DFT results

According to rev-vdW-DF2, In on W's site in free-standing monolayer 2H-WSe2 (remark: a lower bound, as the guest's own compounds aren't counted; not checked against measurements) has a formation energy when neutral (W-rich, with In from solid In) of 4.11 eV and a formation energy when neutral (Se-rich, with In from solid In) of 2.63 eV.
According to HSE06 hybrid DFT, Mo_S + V_S (same atomic plane) in a free-standing 2H-MoS₂ ML (remark: not checked against measurements) has a formation energy when neutral (from bcc Mo and α-S) of 7.49 eV, a formation energy when neutral (Mo-rich) of 4.57 eV and a formation energy when neutral (S-rich) of 10.41 eV.